Within transition-state theory on rev-vdW-DF2//r2SCAN+rVV10, tetrakis(ethylmethylamido)hafnium adsorbed on a full inhibitor layer of bis(dimethylamino)dimethylsilane (bound by SiMe2(NMe2)2 → SiC4H12N* + C2H6N*; 1.3 per nm²), less one molecule per cell, on clean W(110) (1.48 nm² slab cell, gas phase at 10 Pa) (remark: not checked against measurements; with estimated vibrations) is found to have a log10 of the equilibrium fractional coverage by the intact molecule, ignoring reactions (250 °C) of -2.4.
(cyclopentadienyl)tris(dimethylamido)hafnium adsorbed on a full inhibitor layer of HCOOH (bound by HCOOH + OH* → CHO2* + H2O; 4.1 per nm²), less one molecule per cell, on amorphous SiO2 with 4.1 OH per nm² (1.45 nm² cell, gas at 10 Pa) was studied in transition-state theory on optB88-vdW//r2SCAN+rVV10 (remark: not checked against measurements; one patch of a glass that a learned potential made; the slab has a lower form; with estimated vibrations), where its log10 of the equilibrium fractional coverage by the intact molecule, ignoring reactions (250 °C) equals -3.7.